Calculated properties

- N$_{2}$O$_{7}$S$_{3}$F$_{6}$ [P1]: HSE06 hybrid DFT calculated band gap 6.6 eV
- lanthanum gallium garnet [Ia$\bar{3}$d]: HSE06 hybrid DFT calculated band gap 4.8 eV